First-principles data

Compound & Space group & Case & Theory & Result \\
\hline
Mn3Rh4PdAgIn3 & P4/nmm & (001) surface & RPBE & RPBE-calculated oxygen adsorption energy ΔE_O* 0.76 eV; CO adsorption energy using the revised PBE functional of Hammer, Hansen and Nørskov -0.64 eV; E_ads(O) − E_ads(CO) (RPBE) 1.40 eV \\
Pt4AlGe3 & #31 & (210)-oriented surface, slab: large & RPBE & RPBE-calculated oxygen adsorption energy ΔE_O* 0.22 eV; CO adsorption energy using the revised PBE functional of Hammer, Hansen and Nørskov -0.53 eV; E_ads(O) − E_ads(CO) (RPBE) 0.75 eV \\
Fe7Pd3 & #123 & (115)-oriented surface & RPBE & RPBE-calculated oxygen adsorption energy ΔE_O* -0.73 eV \\
L12 Ag3Au & - & (111)-oriented surface, slab: large & RPBE & RPBE-calculated oxygen adsorption energy ΔE_O* 2.28 eV; OH adsorption energy using the revised PBE functional of Hammer, Hansen and Nørskov 0.82 eV; E_ads(O) − E_ads(OH) (RPBE) 1.46 eV \\